Within DFT (LDA), MoTiNb2O8 (space group Cm, No. 8) (remark: not the ground state) is found to have a density of states within about 0.4 eV of the Fermi energy of 0.453 states/eV per atom and a maximum local spin moment of 0.000 μ_B.
V2LiO4 (space group Fd-3m, No. 227) was studied in DFT (LDA), where its density of states within about 0.4 eV of the Fermi energy equals 0.718 states/eV per atom, its spin polarization near the Fermi level equals 50.38 % and its maximum local spin moment equals 0.855 μ_B.
ReMo3S6Se2 (space group P-6m2, No. 187) (uniaxial strain ε = +1% along [1-100]) was studied in PBE+D3(BJ), where its density of states within about 0.4 eV of the Fermi energy equals 0.241 states/eV per atom, its spin polarization near the Fermi level equals 18.28 %, its maximum local spin moment equals 0.313 μ_B, its strain energy equals 0.774 meV atom⁻¹ and its axial stress under uniaxial loading (tensile positive) equals 1.403 GPa.
Within optB88-vdW, Ni5Ir2CoSi8 (space group Pm, No. 6) is found to have a density of states within about 0.4 eV of the Fermi energy of 0.302 states/eV per atom.